DFT-r2SCAN gives tetragonal La2Pd4AuP3 (space group P-4m2, #115) a ⟨V_Bader⟩(La) of 20.7 Å3, a ⟨V_Bader⟩(Pd) of 17.8 Å3, a ⟨V_Bader⟩(Au) of 20.4 Å3 and a ⟨V_Bader⟩(P) of 17.9 Å3.

DFT-r2SCAN predicts that hexagonal LaRh3 (space group P63/mmc, #194) has a ⟨V_Bader⟩(La) of 19.7 Å3 and a ⟨V_Bader⟩(Rh) of 17.5 Å3.

DFT-r2SCAN predicts that UCu5 (space group F-43m) has a ⟨V_Bader⟩(U) of 19.6 Å3 and a ⟨V_Bader⟩(Cu) of 13.4 Å3.

DFT-r2SCAN predicts that tetragonal La6Ir4Pd (space group I-42m, #121) has a ⟨V_Bader⟩(La) of 23.0 Å3, a ⟨V_Bader⟩(Ir) of 30.7 Å3 and a ⟨V_Bader⟩(Pd) of 22.2 Å3.

DFT-r2SCAN gives hexagonal La3PdCu2In3 (space group P-62m, #189) a ⟨V_Bader⟩(La) of 23.7 Å3, a ⟨V_Bader⟩(Pd) of 22.9 Å3, a ⟨V_Bader⟩(Cu) of 22.3 Å3 and a ⟨V_Bader⟩(In) of 25.4 Å3.

r2SCAN+rVV10 gives trigonal ordered Cs0.5Rb0.5BBr4 (space group P-3, #147) a ⟨V_Bader⟩(Cs) of 39.8 Å3, a ⟨V_Bader⟩(Rb) of 30.3 Å3, a ⟨V_Bader⟩(B) of 4.4 Å3 and a ⟨V_Bader⟩(Br) of 38.0 Å3.

r2SCAN+rVV10 gives orthorhombic ordered Hg0.25Zn0.75Se (space group Pmn21, #31) a ⟨V_Bader⟩(Hg) of 25.8 Å3, a ⟨V_Bader⟩(Zn) of 14.6 Å3 and a ⟨V_Bader⟩(Se) of 30.4 Å3.

r2SCAN+rVV10 gives monoclinic La4BiAsTe2 (space group P2/m, #10) a ⟨V_Bader⟩(La) of 24.5 Å3, a ⟨V_Bader⟩(Bi) of 44.4 Å3, a ⟨V_Bader⟩(As) of 37.3 Å3 and a ⟨V_Bader⟩(Te) of 43.6 Å3.